r2SCAN gives orthorhombic KTaWSi4N8 [Pmc21] a volume of 11.8 Å3/atom. r2SCAN predicts that orthorhombic Lu3Ge2Si2 [Immm] has a magnetic moment per atom of 0.00 μB per atom. r²SCAN+U gives the (011) surface of NaAg3Bi2Ni4V6O24 [C2/c] a surface formation energy of 0.87 J/m2. r2SCAN gives hexagonal Nb2BSe [P63/mmc] an average interband ε2 from 800 to 2500 nm of 33.3, an average 700–1350 nm optical absorption per particle volume for a small spherical nanoparticle in water of 5.8 μm² per μm³ and an average 400–700 nm optical absorption per particle volume for a small spherical nanoparticle in water of 14.6 μm² per μm³. full matrix elements in PBEsol, on HSE06's bands gives hexagonal WMoSe2S2 [P-6m2] (carriers: holes) a hole mobility calculated with full matrix elements of 970 cm2/V·s. HSE06, intrinsic part, bands filled at 300 K predicts that rhombohedral HfTa2C2 [R-3m] has a HSE06 SHC of -894 ħ/e S/cm and a HSE06 spin Hall conductivity with spin polarization parallel to the spin current of 31 ħ/e S/cm. r2SCAN predicts that orthorhombic AlS [Pnnm] has a shear modulus μ of 20 GPa and a Young's modulus of 52 GPa. r²SCAN+rVV10 gives orthorhombic InAs [Pbam] (temperature: 300, grain: 50) a c-axis κ_lat at 300 K from first-principles Boltzmann transport (r²SCAN) of 12.33 W/mK and a κL/κL,bulk for 50 nm grains at 300 K (r2SCAN+vdW) of 34 %. In experiments on InAs (zincblende, F-43m), the thermal conductivity is 26 W/(m K) (298 K). HSE06 gives hexagonal Na2MgNbS2F3 [P-6m2] a computed smallest direct band-gap energy Eg,dir of 0.73 eV. r2SCAN gives cubic Si7C8P [F-43m] a magnetic moment per atom of 0.00 μB per atom. r2SCAN gives orthorhombic ZrWRe2N6 [Cmcm] (temperature: 300) a κL along the highest-κ direction at 300 K (r2SCAN, BTE) of 42.76 W/mK, an average lattice thermal conductivity κL at 300 K without isotope scattering (Boltzmann transport equation, r2SCAN) of 32.92 W/mK, a four-phonon scattering rate of heat-carrying phonons normalized to their total rate at 300 K (Boltzmann equation, r2SCAN functional) of 4.7 %, a Λ50 at 300 K (phonon BTE, r2SCAN) of 88.5 nm, a r2SCAN-BTE κl ∥ a at 300 K of 42.76 W/mK and a lattice contribution to the thermal conductivity along b at 300 K (Boltzmann transport, r2SCAN meta-GGA) of 39.39 W/mK. r2SCAN gives tetragonal YNi2B2C [I4/mmm] a magnetic moment per atom of 0.00 μB per atom.